* Al3BN2P2 (space group P-4m2, no. 115): r2SCAN meta-GGA ΔEf -0.91 eV/atom